Calculated properties

1. monoclinic Zn₄Se₂STe in Cm: DFT (PBEsol) longitudinal sound velocity vl (polycrystalline) 4.340 km s⁻¹, transverse wave speed cT in a polycrystalline solid 2.289 km s⁻¹, θD from elastic constants 268.4 K
2. orthorhombic ScPdGa in Cmcm: DFT (PBEsol) longitudinal sound velocity vl (polycrystalline) 5.032 km s⁻¹, transverse wave speed cT in a polycrystalline solid 2.604 km s⁻¹, θD from elastic constants 338.3 K
3. cubic TiRuRhMg in F4̄3m: PET-MAD-S 1.6 (machine-learned potential) longitudinal sound velocity vl (polycrystalline) 5.697 km s⁻¹, transverse wave speed cT in a polycrystalline solid 3.148 km s⁻¹, θD from elastic constants 428.3 K
4. Ta3Mo5 in Im-3m: PET-OMat-S (machine-learned potential) longitudinal sound velocity vl (polycrystalline) 5.098 km s⁻¹, transverse wave speed cT in a polycrystalline solid 2.455 km s⁻¹, θD from elastic constants 322.2 K
5. NbCo5 in Cmmm: DFT (PBEsol) longitudinal sound velocity vl (polycrystalline) 6.355 km s⁻¹, transverse wave speed cT in a polycrystalline solid 3.416 km s⁻¹, θD from elastic constants 506.5 K
6. cubic NaAgSe in F4̄3m: DFT (PBEsol) longitudinal sound velocity vl (polycrystalline) 3.634 km s⁻¹, transverse wave speed cT in a polycrystalline solid 1.862 km s⁻¹, θD from elastic constants 221.4 K
7. monoclinic Pb₃ZnSTe₂Se in Pm: DFT (PBEsol) longitudinal sound velocity vl (polycrystalline) 2.660 km s⁻¹, transverse wave speed cT in a polycrystalline solid 1.440 km s⁻¹, θD from elastic constants 154.8 K
8. cubic Cs₂PdI₆ in Fm3̄m: DFT (PBEsol) longitudinal sound velocity vl (polycrystalline) 1.917 km s⁻¹, transverse wave speed cT in a polycrystalline solid 1.014 km s⁻¹, θD from elastic constants 99.64 K
9. Zr4PdZn in Cmmm: DFT (PBEsol) longitudinal sound velocity vl (polycrystalline) 4.778 km s⁻¹, transverse wave speed cT in a polycrystalline solid 2.280 km s⁻¹, θD from elastic constants 283.1 K
10. orthorhombic Zr₂Zn₂Al₃In in Fmmm: hybrid DFT (HSE06) longitudinal sound velocity vl (polycrystalline) 5.893 km s⁻¹, transverse wave speed cT in a polycrystalline solid 3.585 km s⁻¹, θD from elastic constants 452.7 K
11. orthorhombic BaCaSi₄ in C222₁: DFT (PBEsol) longitudinal sound velocity vl (polycrystalline) 5.421 km s⁻¹, transverse wave speed cT in a polycrystalline solid 2.960 km s⁻¹, θD from elastic constants 346.5 K
12. cubic HfMoV₄ in F4̄3m: PET-OMat-S (machine-learned potential) longitudinal sound velocity vl (polycrystalline) 4.917 km s⁻¹, transverse wave speed cT in a polycrystalline solid 2.026 km s⁻¹, θD from elastic constants 275.2 K
13. monoclinic Sn₂MnTe₄ in C2/m: DFT (PBEsol) longitudinal sound velocity vl (polycrystalline) 2.806 km s⁻¹, transverse wave speed cT in a polycrystalline solid 1.294 km s⁻¹, θD from elastic constants 141.4 K
14. orthorhombic In₂Ga₃AsP₄ in Imm2: DFT (PBEsol) longitudinal sound velocity vl (polycrystalline) 5.227 km s⁻¹, transverse wave speed cT in a polycrystalline solid 2.948 km s⁻¹, θD from elastic constants 345.2 K
15. cubic MgYFe₄ in F4̄3m: PET-OMat-S (machine-learned potential) longitudinal sound velocity vl (polycrystalline) 4.789 km s⁻¹, transverse wave speed cT in a polycrystalline solid 2.910 km s⁻¹, θD from elastic constants 390.0 K
16. Ag2RhCu in P4mm: DFT (PBEsol) longitudinal sound velocity vl (polycrystalline) 4.498 km s⁻¹, transverse wave speed cT in a polycrystalline solid 2.083 km s⁻¹, θD from elastic constants 286.2 K
17. cubic Hf₂NbPt in Fm3̄m: MACE-MPA-0 (machine-learned potential) longitudinal sound velocity vl (polycrystalline) 4.620 km s⁻¹, transverse wave speed cT in a polycrystalline solid 2.327 km s⁻¹, θD from elastic constants 293.4 K
18. monoclinic La₄Te₂Se₂H₃F in Cm: DFT (PBEsol) longitudinal sound velocity vl (polycrystalline) 4.588 km s⁻¹, transverse wave speed cT in a polycrystalline solid 2.686 km s⁻¹, θD from elastic constants 321.8 K
19. Ca4H5F3 in P-43m: DFT (LDA) longitudinal sound velocity vl (polycrystalline) 7.012 km s⁻¹, transverse wave speed cT in a polycrystalline solid 4.050 km s⁻¹, θD from elastic constants 577.6 K
20. Si2Se3S in C2: DFT (r2SCAN) longitudinal sound velocity vl (polycrystalline) 3.773 km s⁻¹, transverse wave speed cT in a polycrystalline solid 2.278 km s⁻¹, θD from elastic constants 255.0 K
21. cubic LiYAuIn in F4̄3m: vdW-DF longitudinal sound velocity vl (polycrystalline) 3.840 km s⁻¹, transverse wave speed cT in a polycrystalline solid 2.049 km s⁻¹, θD from elastic constants 247.2 K
22. cubic NaAgTe in F4̄3m: PET-MAD-S 1.6 (machine-learned potential) longitudinal sound velocity vl (polycrystalline) 3.048 km s⁻¹, transverse wave speed cT in a polycrystalline solid 1.490 km s⁻¹, θD from elastic constants 165.8 K
23. cubic LiScRhAs in F4̄3m: PET-MAD-S 1.6 (machine-learned potential) longitudinal sound velocity vl (polycrystalline) 5.169 km s⁻¹, transverse wave speed cT in a polycrystalline solid 2.358 km s⁻¹, θD from elastic constants 321.9 K
24. rhombohedral Rb₂K₂BeAsP in R3m: DFT (PBEsol) longitudinal sound velocity vl (polycrystalline) 3.225 km s⁻¹, transverse wave speed cT in a polycrystalline solid 1.643 km s⁻¹, θD from elastic constants 168.6 K